Calculated properties

At the hybrid DFT (HSE06) level, Mg2ZnBN3 (space group P63/mmc) (-0.75% biaxial strain in the (0001) plane) shows a strain normal to the (0001) plane of 0.312 %. At the DFT (PBEsol) level, Ba7Ga3O2 (space group Cmmm) shows a formation energy of -1.04 eV per atom. At the TASK level, Mn2Ru5RhGa4 (space group Cm) (+3% biaxial strain in the (010) plane) (remark: not the ground state) shows a density of states within about 0.4 eV of the Fermi level of 0.591 states/eV per atom, a spin polarisation near the Fermi level of 40.10 % and a largest spin moment on one atom of 3.785 μB. At the PET-OMat-S (machine-learned potential) level, AlCo₂Mn₂Ti₂Ge (space group P4̄m2) shows a formation energy of -0.46 eV per atom. According to DFT (r2SCAN), pseudobrookite TiSc₂O₅ (under biaxial strain of +1.6% in the (001) plane) has a longest distance from Sc to its first shell of neighbours of 2.236 Å and a strain normal to the (001) plane of -1.012 %. At the DFT (r2SCAN) level, SnGe₂O₆ (space group P3̄1m) shows a density of 6.538 g/cm³, a mean distance to the nearest neighbour of 1.909 Å, a lattice constant a of 4.882 Å, a lattice constant c of 4.430 Å and a mean distance from the Sn site to its 6 nearest neighbours of 2.092 Å. At the hybrid DFT (HSE06) level, Cd3Hg2Zn3S8 (space group P3m1) shows a theoretical smallest direct gap of 1.606 eV. At the DFT (LDA) level, Zr2Si (space group I4/mcm) (+1.5% uniaxial strain along [001], other dimensions held) shows a density of states within about 0.2 eV of the Fermi level of 0.594 states/eV per atom. At the DFT (r2SCAN) level, AlIn₄P₄Sb (space group Imm2) (remark: without LO-TO splitting) shows a highest zone-center phonon of 394 cm⁻¹. According to PET-OMat-S (machine-learned potential), Ga5InP4Sb2 (space group Pmm2) has a lowest optical phonon at the zone centre (negative if imaginary) of 50.39 cm⁻¹. At the DFT (r2SCAN) level, Cs₂SeS₂ (space group Cmc2₁) (-3% [001] uniaxial strain) shows a theoretical band gap of 1.45 eV. According to DFT (LDA), RuCaSr₂O₆ (space group I4/m) (under biaxial strain of -0.8% in the (001) plane) has a density of states within about 0.2 eV of the Fermi level of 0.485 states/eV per atom, a spin polarisation near the Fermi level of 50.78 %, a largest spin moment on one atom of 0.868 μB, an energy relative to the unstrained cell of 1.076 meV/atom and a mean in-plane stress, positive in tension of -1.859 GPa. At the DFT (PBEsol) level, BiCdZnNaKSb (space group P3m1) shows a density of states within about 0.2 eV of the Fermi level of 0.090 states/eV per atom. According to MACE-MPA-0 (machine-learned potential), Ga₂Cd₂O₅ (space group R3m) has a shear modulus (Hill average) of 22.91 GPa, a Young's modulus (Hill average) of 64.84 GPa, an elastic constant C11 of 149.2 GPa, an elastic constant C12 of 123.0 GPa, an elastic constant C13 of 92.63 GPa and an elastic constant C33 of 246.1 GPa. At the rVV10 level, PbH3Br (space group Cmc21) (at 2.5 GPa) (remark: doubtful) shows a hole mass (harmonic mean over directions) of 0.792 m_e. According to TM, Tl₃Pu (space group Pm3̄m) (under biaxial strain of +3% in the (111) plane) has a theoretical band gap of 0.00 eV.